Simulation summary

- CoScC2 (space group Amm2, no. 38): N12 V/N 10.1 Å^3/atom
- BiCd2Ag3O6 (space group C2/m, no. 12), ε_biax = -2% in the (010) plane: HSE06 V/N 15.5 Å^3/atom
- HgBr3 (space group C2, no. 5): MS-PBEl (remark: doubtful: it relaxed to a cell whose proportions differ from the given one's by over 8%) V/N 47.6 Å^3/atom
- Rh2CoY2Ge (space group C2/m, no. 12): HSE12 V/N 16.8 Å^3/atom
- Ca2SrBaO2Te2 (space group P3m1, no. 156): PBEsol V/N 28.5 Å^3/atom
- Zr3Mo3N4 (space group R32): r2SCAN+SOC V/N 12.7 Å^3/atom
- Ti3Ta2C2N3 (space group P-6m2, no. 187): MACE-MPA-0 (machine-learned potential) V/N 10.6 Å^3/atom
- In2Al2AsSb3 (space group C2, no. 5): r2SCAN V/N 30.3 Å^3/atom